Simulation summary

Crystal & Space group & System & Functional & Result \\
\hline
orthorhombic intermetallic LiYAl2 & Cmcm & - & PBE & volume 19.9 Å³ per atom \\
monoclinic Rb2Cr3S4 (rubidium chromium sulfide) & Cm & - & r2SCAN & volume 25.3 Å³ per atom \\
hexagonal Os9Ta3Si3B2 & P-62m & - & PET-OMAD & rise of pressure for each kelvin at fixed volume and 300 K by a learned potential 5.14 MPa/K \\
rhombohedral MnFe2TiO6 (manganese iron titanium oxide) & R3 & - & r²SCAN+U & energy of formation -2.25 eV per atom \\
orthorhombic Na2PdO2 (sodium palladium oxide) & Immm & - & r²SCAN+rVV10 & energy of formation -1.21 eV per atom \\
Gd2YH4 & P-3m1 & - & r2SCAN & density 6.17 g/cm³; cohesive energy 3.70 eV/atom; states at Fermi level 0.256 per eV per atom \\
hexagonal CoNiSi (cobalt nickel silicide) & P-62m & - & PBE & shear modulus 84 GPa; Young's modulus 223 GPa \\
rhombohedral caesium hexafluorophosphate & R-3m & - & evGW0 & computed band gap 13.41 eV \\
K2NiOsO6 & Fm-3m & transition: Néel & r²SCAN+rVV10 fit to orders, mean field & mean-field Néel temperature by the fit to orders 165 K \\
monoclinic BiSc3Te3 (bismuth scandium telluride) & P21/m & - & r2SCAN & net moment 0.00 μB per atom \\
cubic intermetallic Na4Rh8Sn3 & Pm-3m & non-spin-polarized & r2SCAN & density 8.14 g/cm³; cohesive energy 3.84 eV/atom; states at Fermi level 0.498 per eV per atom \\
hexagonal Be2Co6TaHfB2 & P6/mmm & - & r2SCAN & volume 10.3 Å³ per atom \\
orthorhombic Cs2AuSb (cesium gold antimonide) & Cmcm & start: HSE06 & GW (G₀W₀@HSE06) & computed band gap 2.23 eV \\
rhombohedral TlLuS2 (thallium lutetium sulfide) & R-3m & - & r2SCAN & density 7.35 g/cm³; energy above competing phases -36 meV/atom; cohesive energy 4.76 eV/atom \\
Tl2NbVCl6 & P-3m1 & - & r²SCAN+rVV10 & density 5.17 g/cm³; energy above competing phases 88 meV/atom; cohesive energy 3.84 eV/atom \\
monoclinic BaRh2O4 (barium rhodium oxide) & C2/m & non-spin-polarized & r2SCAN & volume 14.5 Å³ per atom \\